Computed values

| Formula | Symmetry | Theory | Bulk modulus B [GPa] |
|---|---|---|---|
| YMgNi | Cmcm | r2SCAN | 60 |